Crystal & Symmetry & Method & Remark & Relative energy vs. the P4/mmm ordering with 0% heteroatomic pairs [meV per atom] \\
\hline
TaVIr$_2$ & I4mm, #107 & r2SCAN+rVV10 & doubtful: it includes the strain energy of another functional's geometry & 11.99 \\